First-principles data

Crystal & Symmetry & Case & Method & Remark & Result & observed \\
\hline
Cs2NaYBr6 & Fm-3m, no. 225 & on the lattice of Cs2NaYCl6 & PBE & - & CBM effective mass 0.89 m_0 & - \\
MgZnSe2 & R-3m, no. 166 & - & PBEsol & without LO-TO splitting & highest optical phonon frequency at Γ 269 1/cm & - \\
Pd & Fm-3m & at 6 GPa & PBEsol & - & a-axis length 3.840 angstrom; volumetric mass density 12.48 g cm⁻³; average distance from each atom to its closest neighbor 2.715 angstrom; minimum first-shell coordination distance d_min of Pd 2.715 angstrom; longest Pd–neighbour distance in the first coordination sphere 2.715 angstrom; change in cell volume -2.690 % & Pd (Fm-3m) at ambient pressure: a = 3.88 Å, density 12 g/cm³ (at STP) \\
SiGe & P-6m2, no. 187 & - & PBEsol & - & V/N 21 Å3/atom & - \\